Calculated properties

When the (010) face of thallium nickel oxide (TlNi$_{3}$O$_{6}$) (space group C2/m) (8.4 Å film) is calculated with r²SCAN, the largest on-site spin moment is 0.808 μ_B.

When Hg substituting for Zn in Rh3Zn (space group I4/mmm) (1 in 8) is calculated with r²SCAN, the ΔE$_{sub}$ is 1.54 eV.

We ran GGA-PBEsol on the (110) face of intermetallic Sc$_{3}$VRu$_{4}$ (space group P4/mmm) (8.8 Å film) and found that its DOS within ~0.2 eV of E$_{F}$ is 0.878 states/eV per atom.

We ran GGA-PBEsol on MgGdAg (space group P31m) (remark: not the ground state) and found that its lattice constant a is 7.594 Å and its unit-cell edge length c is 4.185 Å.

When N$_{O}$ in silver cadmium gallium oxide (AgCd$_{2}$GaO$_{4}$) (space group I-42m) (1 in 16) is calculated with r²SCAN+SOC, the DOS within ~0.4 eV of E$_{F}$ is 0.299 states/eV per atom.

When the (100) face of yttrium nickel germanide (YNiGe$_{2}$) (space group Cmcm) (10.1 Å film) is calculated with HSE06, the work function φ is 4.14 eV.

We ran MS-PBEl on the (001) surface of RuRh2 (space group I4/mmm) (11.3 Å film) (remark: doubtful: it includes the strain energy of another functional's geometry) and found that its surface energy is 2.56 J m⁻².

When Au$_{Pt}$ in platinum silicide (Pt$_{2}$Si$_{3}$) (space group P6$_{3}$/mmc) (1 in 16) is calculated with HSEsol, the DOS within ~0.4 eV of E$_{F}$ is 0.228 states/eV per atom.